DFT results

When the aqueous cleavage of the Si-N bond of Si(OH)3-NHSiH3 (a cluster model of silicon nitride) by H2PO4⁻ (3 further explicit waters, etchant at 1 mol/L, associative path) is calculated with ωB97M-V/C-PCM//B3LYP-D4 (remark: this method missed its lab check; ωB97M-V's Si-N barriers are far below those from measured etch rates), the ΔG‡(25 °C, largest rise from reactants or any earlier minimum) is 63.4 kJ/mol and the log10 k (Eyring, per bond, k in s⁻¹, 25 °C, 1 M etchant) is 1.7.
We ran PBE0-D3(BJ)/SMD//B3LYP-D4 on the aqueous scission of the silicon–oxygen bond in Si(OH)₃-OSi(OH)F₂ (a molecular model for SiO₂) by HF in the presence of H₃O⁺ (microsolvated by 3 additional H2O, c(preassociated etchant) = 1 mol/L, competing associative path, not the lowest path found) (remark: this method missed its lab check) and found that its ΔG‡(25 °C, largest rise from reactants or any earlier minimum) is 61.8 kJ/mol.
We ran r2SCAN-D4/SMD//B3LYP-D4 on the aqueous-phase reaction of OH⁻ with Si(OH)₃-SiH₃ (Si cluster model) that breaks the Si-Si bond (6 additional explicit H₂O, etchant at 1 mol L⁻¹, alternative pathway (associative) rather than the lowest found) (remark: this method missed its lab check) and found that its ΔG‡(25 °C, largest rise from reactants or any earlier minimum) is 57.2 kJ/mol.
We ran ωB97M-V/C-PCM//B3LYP-D4 on the aqueous cleavage of the Si-H bond of Si(SiH3)3-H (a cluster model of silicon) by HO2⁻ (keeping its O-O bond) (3 further explicit waters, etchant at 1 mol/L, associative path) (remark: this method missed its lab check) and found that its ΔG‡(25 °C, largest rise from reactants or any earlier minimum) is 76.7 kJ/mol and its log10 k (Eyring, per bond, k in s⁻¹, 25 °C, 1 M etchant) is -0.7.